Calculated properties

1. NaCo2SbO4 (space group P4/nmm): PBE+U V/N 15.4 Å^3/atom
2. ordered Zr₀.₂₅Ti₀.₇₅Se₂ (space group P4̄m2), ε_biax = -1% in the (100) plane: PBEsol c 10.20 Å, ρ 5.446 g/cm³, mean nearest-neighbour distance 2.516 Å, shortest bond length from Ti to its first coordination sphere 2.496 Å, longest Ti–neighbour distance in the first coordination sphere 2.561 Å, ε_⊥ (normal to the (100) plane) 0.215 %
3. fcc rhodium metal, at a pressure of 7.5 GPa: PBEsol density of states within about 0.2 eV of the Fermi energy 1.205 states/eV per atom, mean magnitude of the group velocity on the Fermi surface 6.462 10⁵ m/s, melting temperature 2493 K [measured: Rh (fcc, Fm-3m) at ambient pressure: melting point = 2239 K]
4. ordered Ba₀.₅Ca₀.₅SnO₃ (space group P4/mmm): rigid-ion Morse (force field) (remark: without LO-TO splitting) top zone-centre optical mode 800 1/cm